First-principles data

| Crystal | Space group | Functional | Volume [Å³ per atom] |
|---|---|---|---|
| HfTa2TiN2 | Pm | SevenNet-l3i5 (machine-learned potential) | 14 |